Computed values

LiRh (space group P-6m2), neutral vacancy on the Li sublattice, 36-atom supercell | DFT-PBEsol | avg. 1NN radial relaxation around the defect (+ outward, − inward) -0.047 Å | largest displacement magnitude among host-lattice atoms 0.100 Å
Sc2O2Se (space group I4/mmm), neutral vacancy on the Sc sublattice, 45-atom supercell | DFT-PBE | avg. 1NN radial relaxation around the defect (+ outward, − inward) 0.131 Å | largest displacement magnitude among host-lattice atoms 0.218 Å